DFT results

Crystal  Space group  Case  Functional  Result  expt.
KTaAs2  I-42d  +1.6% biaxial strain in the (001) plane, other dimensions held  optB88-vdW  calculated direct gap E_g,dir 0.650 eV  -
wurtzite MgTe  P63mc  -  HSE  calculated direct gap E_g,dir 3.302 eV  band gap 3.49 eV (β, wurtzite, direct)
Ta2Nb2AsN3  #25  +1.6% (001) biaxial strain, out-of-plane dimension fixed  HSE  calculated direct gap E_g,dir 0.672 eV; energy relative to the unstrained structure 13.78 meV per atom; avg. in-plane stress (+ = tension) 10.86 GPa  -
ordered Sn0.5Ge0.5Se0.5Te0.5  #26  -  HSE  calculated direct gap E_g,dir 0.987 eV  -
Ca2MgAsSb  #36  -  HSE  calculated direct gap E_g,dir 1.800 eV  -
ordered Rb0.5K1.5NaAs  #156  -  N12-SX  calculated direct gap E_g,dir 0.667 eV; hole conductivity effective mass (directional harmonic mean) 0.838 m_e  -
HgZnSe2  P3m1  on the lattice of HgZnS2  HSE  calculated direct gap E_g,dir 0.912 eV  -
hafnium tin sulfide (HfSn2S6)  #148  -  RS-DDH  calculated direct gap E_g,dir 1.980 eV  -
alpha-cristobalite-like CO2  -  -  PBEsol0  calculated direct gap E_g,dir 9.836 eV  -
potassium calcium bromide (KCaBr3)  #63  -1.5% biaxial strain parallel to (001)  HSE  calculated direct gap E_g,dir 5.702 eV; energy relative to the unstrained structure 1.659 meV per atom; avg. in-plane stress (+ = tension) -0.550 GPa  -
lithium scandium rhodium antimonide (LiScRhSb)  #216  -  r2SCAN50  calculated direct gap E_g,dir 2.938 eV  -
lanthanum indium selenide (LaInSe2)  #4  -  PBE0  calculated direct gap E_g,dir 1.129 eV; VRH shear modulus G 26.74 GPa; Young's modulus (Voigt–Reuss–Hill average) 59.82 GPa; ν_H 0.119; polycrystalline longitudinal sound velocity 3.182 km s⁻¹; transverse sound velocity v_t of the polycrystalline aggregate 2.093 km s⁻¹  -
indium aluminum nitride (InAl5N6)  #157  -  B3LYP  calculated direct gap E_g,dir 4.899 eV  -
barium lanthanum chloride (BaLaCl5)  #15  -  evGW@r2SCAN  calculated direct gap E_g,dir 7.691 eV  -
emplectite (CuBiS2)  -  -  r²SCAN  calculated direct gap E_g,dir 0.886 eV  band gap 1.65 eV
lithium lead selenide (Li2PbSe2)  #164  -  r2SCANh  calculated direct gap E_g,dir 2.399 eV  -